First-principles data

Within DFT-r2SCAN, CaMg4Sn2 (P42/mnm) is found to have an incompressibility of 44 GPa.
Within r2SCAN+rVV10, Bi3GeS6 (Cmc21) is found to have an incompressibility of 53 GPa.